Calculated properties

We ran DFT-PBEsol on the (010) face of tantalum pentoxide in Cmmm (thickness t = 13.1 Å) and found that its calculated band gap is 0.89 eV. In experiments on Ta2O5 (phase not stated), the band gap is 4.0 eV (n-type).
We ran DFT-PBE on a neutral O vacancy (next to 1 Nb) in NbPO5 in P4/nmm (28-atom cell, from the pure elements) (remark: doubtful: it includes the strain energy of another functional's geometry) and found that its formation energy is 5.57 eV.
We ran DFT-PBEsol on the Bi_Sn defect (site 2 of 2) in Ag₃Au₃Sn₂ in P6̄m2 (1 in every 6 substituted) and found that its density of states within about 0.4 eV of the Fermi level is 0.279 states/eV per atom.
We ran DFT-PBEsol on the (100) face of GaAl₄As₅ in Imm2 (thickness t = 8.0 Å) and found that its calculated band gap is 1.07 eV.